HSE gives a complex of fluorine incorporated on the carbon sublattice and scandium incorporated on the silicon sublattice in 4H-SiC (P6_3mc, no. 186) (4H polytype, charge +1, spin 1/2, on the hexagonal site of C and the quasi-cubic site of Si, about Cs symmetry, nucleus: Si with 4 C at 1.87 to 1.90 Å, 2.92 Å from the atom with the most spin, mean of 2 alike) (remark: the isotropic part lacks core polarization) an isotropic ²⁹Si hyperfine coupling a of -28.4 MHz and an axial ²⁹Si hyperfine coupling b (A∥ = a + 2b) of -2.15 MHz. HSE gives a complex of hafnium incorporated on the silicon sublattice and hafnium incorporated on the silicon sublattice in β-Si3N4 (charge -1, spin 1/2, about C1 symmetry, nucleus: Si with 4 N at 1.66 to 1.74 Å, 3.06 Å from the atom with the most spin) (remark: the isotropic part lacks core polarization) an isotropic ²⁹Si hyperfine coupling a of -45.1 MHz and an axial ²⁹Si hyperfine coupling b (A∥ = a + 2b) of -2.32 MHz. r²SCAN on HSE06 geometries predicts that a complex of hafnium incorporated on the silicon sublattice and lithium in an interstitial position in low quartz (SiO2) (charge 0, spin 1/2, about C2 symmetry, nucleus: Si with 4 O at 1.60 to 1.63 Å, 3.17 Å from the atom with the most spin, mean of 2 alike) (remark: this charge is never the stable one; the isotropic part lacks core polarization) has an isotropic ²⁹Si hyperfine coupling a of 1.90 MHz and an axial ²⁹Si hyperfine coupling b (A∥ = a + 2b) of 0.23 MHz. DD-PBE0 on HSE06 geometries gives a complex of indium at a substitutional site and nickel in an interstitial position in Si (charge 0, spin 1/2, about Cs symmetry, nucleus: Si with 4 Si at 2.33 to 2.36 Å, 4.47 Å from the atom with the most spin, mean of 2 alike) (remark: the isotropic part lacks core polarization) an isotropic ²⁹Si hyperfine coupling a of -15.5 MHz and an axial ²⁹Si hyperfine coupling b (A∥ = a + 2b) of -3.40 MHz.